When the gas-phase reaction SnMe3(iBu) → SnMe3 + iBu is calculated with PBE0-D3(BJ), the Sn-C bond distance to the departing ligand in the reactant complex is 2.162 Å, the total WMBO to the leaving ligand is 0.86, the inverse compliance constant of the breaking bond is 203 N/m, the sum of Bader atomic charges over the leaving ligand in the reactant is -0.38 e and the bond snapping energy (electronic, unrelaxed fragments) is 316 kJ/mol.

We ran PBE0-D3(BJ) on the gas-phase reaction Sn(CF3)4 → Sn(CF3)3 + CF3 and found that its Sn-C bond distance to the departing ligand in the reactant complex is 2.209 Å, its total WMBO to the leaving ligand is 0.79, its inverse compliance constant of the breaking bond is 186 N/m, its sum of Bader atomic charges over the leaving ligand in the reactant is -0.40 e and its bond snapping energy (electronic, unrelaxed fragments) is 262 kJ/mol.

When the gas-phase reaction SnMe2(OMe)2 → SnMe(OMe)2 + Me is calculated with PBE0-D3(BJ), the Sn-C bond distance to the departing ligand in the reactant complex is 2.125 Å, the total WMBO to the leaving ligand is 0.87, the inverse compliance constant of the breaking bond is 224 N/m, the sum of Bader atomic charges over the leaving ligand in the reactant is -0.33 e and the bond snapping energy (electronic, unrelaxed fragments) is 327 kJ/mol.

We ran PBE0-D3(BJ) on the gas-phase reaction SnMe2(OH)2 → SnMe(OH)2 + Me and found that its Sn-C bond distance to the departing ligand in the reactant complex is 2.125 Å, its total WMBO to the leaving ligand is 0.86, its inverse compliance constant of the breaking bond is 225 N/m, its sum of Bader atomic charges over the leaving ligand in the reactant is -0.34 e and its bond snapping energy (electronic, unrelaxed fragments) is 328 kJ/mol.

When the gas-phase reaction SnH3Me → SnH3 + Me is calculated with PBE0-D3(BJ), the Sn-C bond distance to the departing ligand in the reactant complex is 2.140 Å, the total WMBO to the leaving ligand is 0.93, the inverse compliance constant of the breaking bond is 218 N/m, the sum of Bader atomic charges over the leaving ligand in the reactant is -0.36 e and the bond snapping energy (electronic, unrelaxed fragments) is 328 kJ/mol.

We ran PBE0-D3(BJ) on the gas-phase reaction SnMe(OH)3 → Sn(OH)3 + Me and found that its Sn-C bond distance to the departing ligand in the reactant complex is 2.110 Å, its total WMBO to the leaving ligand is 0.87, its inverse compliance constant of the breaking bond is 232 N/m, its sum of Bader atomic charges over the leaving ligand in the reactant is -0.28 e and its bond snapping energy (electronic, unrelaxed fragments) is 330 kJ/mol.